Computed values

According to r2SCAN, a (112)-oriented Sr₄GeS₂ surface (I4₁/amd, No. 141) has an ionization potential of 2.64 eV.

At the r2SCAN+rVV10 level, a (11-20)-oriented Ba₄NiO₆ surface (R-3c, No. 167) (no spin) shows an ionization potential of 2.88 eV.

At the r2SCAN+rVV10 level, the (110) surface of Sc2VO5 (Cmc21) shows an ionization potential of 4.35 eV.

At the r2SCAN level, a (001)-oriented CsNa₃Li₁₂Ge₄O₁₆ surface (I4/m, No. 87) shows an ionization potential of 5.23 eV.

According to r2SCAN+rVV10, a (001)-oriented Zn₂SiS₄ surface (Pnma, No. 62) has an ionization potential of 6.06 eV.

At the r2SCAN+U+rVV10 level, a (130)-oriented Cu₃O₄ surface (C2/m, No. 12) shows an ionization potential of 7.17 eV.

According to r2SCAN+rVV10, the (100) surface of tetragonal CaTiO3 (I4/mcm) has an ionization potential of 6.61 eV.

According to r2SCAN, a (001)-oriented Fr₂Mo₂O₇ surface (P-1, No. 2) has an ionization potential of 7.09 eV.